Calculated properties

Formula	System	Method	Result
gaseous MnCp(CO)2(NH3)⁻	doublet, in loosely held pieces, anion of: amminedicarbonyl(cyclopentadienyl)manganese	ωB97X-D3(BJ)	net Hirshfeld charge on the Mn atom -0.03 e; Hirshfeld spin density on Mn 1.28
gaseous MnCp(C2H4)(CO)2	name: dicarbonyl(cyclopentadienyl)(ethylene)manganese	ωB97X-D3(BJ)	net Hirshfeld charge on the Mn atom 0.04 e; Cp ligand charge (Hirshfeld) 0.07 e; Hirshfeld charge on the C2H4 ligand -0.02 e; Hirshfeld group charge per coordinated carbonyl -0.05 e
gaseous MnCp(CO)2(PH3)⁺	doublet, cation of: dicarbonyl(cyclopentadienyl)(phosphine)manganese	ωB97X-D3(BJ)	net Hirshfeld charge on the Mn atom 0.07 e; Cp ligand charge (Hirshfeld) 0.33 e; Hirshfeld group charge per coordinated carbonyl 0.11 e; q_Hirshfeld(PH3) 0.38 e; Hirshfeld spin density on Mn 0.95; Hirshfeld spin population ρ_s(Cp) 0.00